First-principles data

Task: estimate the r²SCAN result for a neutral francium-site vacancy in FrAsSe3 (space group #4) (calculated in a cell of 30 atoms) (remark: doubtful: the moment doesn't fit the electron count, so bands are partly filled on this k-mesh).
Answer: calculated max. energy gap near E_F 1.619 eV and calculated energy gap between occupied and unoccupied states 0.000 eV

Task: estimate the r²SCAN result for Ag2ZnSiO4 (space group #7).
Answer: calculated max. energy gap near E_F 1.018 eV and calculated energy gap between occupied and unoccupied states 1.018 eV

Task: estimate the DD-r2SCANH result for Mg2HgZn3S6 (space group Cm).
Answer: calculated max. energy gap near E_F 3.360 eV and calculated energy gap between occupied and unoccupied states 3.360 eV

Q: What does HSE give for a neutral nitrogen-site vacancy (next to 2 In, 2 Sc and 2 Y) in Y2Sc5InN8 (space group #123) (calculated in a cell of 32 atoms)?
A: The calculated max. energy gap near E_F is 0.410 eV and the calculated energy gap between occupied and unoccupied states is 0.000 eV.

Task: estimate the r2SCAN+D3(BJ) result for a nitrogen-for-oxygen substitution (site 3 of 3) in BeV2O6 (space group #5) (2.78% N doping).
Answer: calculated max. energy gap near E_F 1.586 eV and calculated energy gap between occupied and unoccupied states 1.586 eV

Task: estimate the M08-HX result for a neutral indium-site vacancy (site 3 of 3) in In3Al2N3P2 (space group #8) (calculated in a cell of 30 atoms).
Answer: calculated max. energy gap near E_F 2.590 eV, calculated energy gap between occupied and unoccupied states 2.590 eV, net spin magnetic moment per cell 1 Bohr magnetons and maximum spin magnetic moment on a single atom 0.464 Bohr magnetons

Task: estimate the TASK result for Ga5Al3P5As3 (space group P1).
Answer: calculated max. energy gap near E_F 1.163 eV and calculated energy gap between occupied and unoccupied states 1.163 eV

Experiment gives BaMoO4 (I41/a) an optical gap of 4.47 eV (scheelite, powder, ball-milled 30 min at 850 rpm, crystallite size 27 nm, UV-Vis absorption).
Task: estimate the DFT-LDA result for scheelite-type BaMoO4 (space group I41/a).
Answer: calculated max. energy gap near E_F 3.983 eV and calculated energy gap between occupied and unoccupied states 3.983 eV

Task: estimate the HSE result for CaLaCuSe2Te (space group #63).
Answer: calculated max. energy gap near E_F 1.589 eV and calculated energy gap between occupied and unoccupied states 1.589 eV

Q: What does HSE give for a bromine-for-chlorine substitution in LiH3N3C3O3Cl (space group #160) (on 1 of 4 sublattice sites)?
A: The calculated max. energy gap near E_F is 5.986 eV and the calculated energy gap between occupied and unoccupied states is 5.986 eV.

When undoped Zn2GeO4 (willemite, R-3) is measured, the band gap is 4.6 eV.
Q: What does HISS give for Cu substituting for Zn (site 1 of 2) in Zn2GeO4 (space group R-3) (1 in 12)?
A: The calculated max. energy gap near E_F is 4.691 eV, the calculated energy gap between occupied and unoccupied states is 4.691 eV, the net spin magnetic moment per cell is 1 Bohr magnetons and the maximum spin magnetic moment on a single atom is 0.820 Bohr magnetons.

Task: estimate the GGA-PBEsol result for a neutral O interstitial in MgSc2MoO6 (space group R3) (40-atom cell).
Answer: calculated max. energy gap near E_F 1.726 eV and calculated energy gap between occupied and unoccupied states 0.000 eV